hexagonal ScFe3B2(20-21) slab in P6/mmm
functional: r2SCAN
work function: 4.18 eV